Computed values

compound & symmetry & method & result \\
\hline
Ru$_4$Rh$_2$Pt$_3$ & C2/m, No. 12 & r²SCAN & ħω_p (intraband, unscreened) 5.64 eV; smallest eigenvalue of the unscreened plasma frequency tensor 5.41 eV; quasi-static Q$_{LSPR}$ (−ε$_1$/ε$_2$) at 633 nm 0.82; α$_s$ (opaque sample) 20 %; visible light transmission (VLT) through a 10 nm film 8 %; hyperbolic spectral bandwidth Δ(ħω) 0.00 eV \\
Y$_2$InAs & R$\bar{3}$m, No. 166 & r2SCAN+rVV10 & interband ε$_2$ at 3 eV 11; interband ε$_2$ at 5 eV 7.3 \\